Task: estimate the r2SCAN result for the point defect Pd_Ti in LiNbO3-type ZnTiO3 (R3c) (site fraction 1/8).
Answer: substitutional energy 8.88 eV

Task: estimate the WC result for the point defect Hf_Sc in ScCuZrSe4 (Imma) (site fraction 1/4) (remark: doubtful: it includes the strain energy of another functional's geometry).
Answer: substitutional energy 0.83 eV

Q: What does mBEEF give for the point defect Sb_Se in Ag2InGaSe2Te2 (C2) (site fraction 1/8) (remark: doubtful: it includes the strain energy of another functional's geometry)?
A: The substitutional energy is 1.37 eV.

Q: What does PBEsol give for Pd substituting for Nb in WC-type NbN (P-6m2) (1 in 18)?
A: The substitutional energy is 3.97 eV.

Q: What does PBEsol give for the point defect P_O (3-fold site) in Mg3V2O8 (R-3m) (site fraction 1/32)?
A: The substitutional energy is 6.34 eV.

Task: estimate the r2SCAN result for the point defect In_Ag in Ba2AgZn4Ge3 (P-4m2) (site fraction 1/4).
Answer: substitutional energy -0.36 eV

Task: estimate the r2SCAN result for Se substituting for Cl (site 1 of 2) in CuGaCl2I2 (P1) (1 in 12).
Answer: substitutional energy 1.69 eV

Q: What does SevenNet-l3i5 (machine-learned potential) give for the point defect Mn_Cr in LaCr2Si2C (P4/mmm) (site fraction 1/8)?
A: The substitutional energy is -0.19 eV.

Task: estimate the r2SCAN+rVV10 result for S substituting for Se in AgCuCdSnSe4 (I-4) (1 in 20).
Answer: substitutional energy -0.24 eV

Q: What does SevenNet-0 (machine-learned potential) give for the point defect Au_Pd (site 1 of 2) in Hf5Pd3 (P4/mmm) (site fraction 1/12)?
A: The substitutional energy is 0.27 eV.

Q: What does r2SCAN+D3(BJ) give for the point defect Ag_As in rhombohedral As2Te3 (site fraction 1/14)?
A: The substitutional energy is 0.22 eV.

Task: estimate the r2SCAN result for the point defect Zn_Mg in Ba3MgO (Pm-3m) (site fraction 1/8).
Answer: substitutional energy -0.01 eV